Fe2Pt3 (100) [Fdd2, No. 43], 4.6 Å thick film; HSEsol; density of states within about 0.2 eV of the Fermi level 0.385 states/eV per atom; spin polarisation near the Fermi level -16.65 %; largest spin moment on one atom 3.653 μB
CoGe2PdSi2 (11-20) [R3m, No. 160], 7.9 Å thick film; r2SCAN; density of states within about 0.2 eV of the Fermi level 0.433 states/eV per atom
HfMoN6Ti4 (100) [C2/m, No. 12], 9.1 Å thick film; r2SCAN; density of states within about 0.2 eV of the Fermi level 0.349 states/eV per atom
CoRh2 [P-3m1, No. 164]; HSE06; density of states within about 0.2 eV of the Fermi level 0.693 states/eV per atom; spin polarisation near the Fermi level -25.48 %; largest spin moment on one atom 2.178 μB